compound	symmetry	method	remark	result
monoclinic SrBe₄O₅	C2, no. 5	r2SCANh	-	calculated band gap 5.8 eV
orthorhombic La₃Ge₅	Fdd2, no. 43	r2SCAN+rVV10	-	volume 25 Å³ per atom
orthorhombic ordered Rb₀.₂K₀.₈Cl	Pmmn, no. 59	r2SCAN+rVV10	-	net magnetic moment 0.0 μB per atom
orthorhombic CsAgCl₂	-	r2SCAN+rVV10	-	calculated least direct gap 3.24 eV
Ti4SnC2S	P-6m2	DFT (r2SCAN)	-	bulk modulus 160 GPa
triclinic CrRuF₇	P-1, no. 2	r2SCAN+U	-	volume 12 Å³ per atom
hexagonal CePtSi	P-6m2, no. 187	DFT (r2SCAN)	the magnetic order is undecided	largest atomic moment 0.72 μB; magnetisation 0.14 T; size of the spin polarisation at Fermi level 62 %; lead of parallel spins over the best other order 3 meV per magnetic atom
hexagonal BaCaSn	P6₃/mmc, no. 194	optB86b-vdW	-	net magnetic moment 0.0 μB per atom
RbMn2CuAs2	I4/mmm	DFT (r2SCAN)	-	net magnetic moment 0.0 μB per atom
hexagonal lithium thiophosphate (Li₃PS₄)	P6₃mc, no. 186	DFT (r2SCAN)	-	net magnetic moment 0.0 μB per atom
Ba3Fe2O8	C2/m	DFT (r2SCAN)	-	formation energy -2.2 eV per atom
monoclinic iron tungstate (FeWO₄)	Pc, no. 7	r2SCAN+U	the magnetic order is undecided	net magnetic moment 0.7 μB per atom